1. V₄W₄Mo₃ [C2/m]: r2SCAN meta-GGA real dielectric function ε1(633 nm) -1.3, absorptive part ε2 of the complex permittivity for 633 nm light 25